Calculated properties

KNbH₃ (R3̄m), under -1% of biaxial strain in the (111) plane (on the ordered crystal's own axes); DFT (r2SCAN); theoretical electronic gap between occupied and empty levels: 0.000 eV